Calculated properties

rhombohedral NaBaSr3Ta3O12 (R-3m, No. 166) / MACE-MPA-0 (machine-learned potential) (remark: doubtful: the cell and its end members may not have kept one structure) / mixing enthalpy with respect to Im-3m NaBa4Ta3O12 and Im-3m NaSr4Ta3O12 1.636 meV per atom